Simulation summary

With r2SCAN-D4//ωB97X-D3(BJ), we obtain for the gas-phase ion-pair formation e⁻ + YCl3(thf) → YCl3⁻ + THF⁺ + e⁻ (thf: tetrahydrofuran) (remark: not checked against measurements) a thermochemical threshold energy at 0 K of 8.89 eV.